r²SCAN+rVV10 gives MnRh3Sb4 (space group C2/c) a volume of 19.4 Å³ per atom. r²SCAN+rVV10 predicts that Mg2Ti(CN2)N2 (space group C2/m) has a volume of 10.4 Å³ per atom. r²SCAN+U+rVV10 predicts that Bi3NiO6 (space group P-1) has a volume of 14.7 Å³ per atom. r²SCAN+rVV10 predicts that TaPtTe3 (space group C2/m) has a volume of 27.3 Å³ per atom.